First-principles data

We ran DFT (r2SCAN) on MnAg$_{2}$BaO$_{6}$ [P-1, No. 2] and found that its magnetic moment per atom is 0.0 μB per atom.
We ran hybrid DFT (HSE06) on TcNiBi$_{2}$O$_{6}$ [R3, No. 146] and found that its computed direct band gap is 2.79 eV.